{"compound": "LaPt₃Ga₂", "space_group": "P6/mmm, No. 191", "method": "r²SCAN", "shear elastic modulus [GPa]": 74, "E-modulus [GPa]": 192}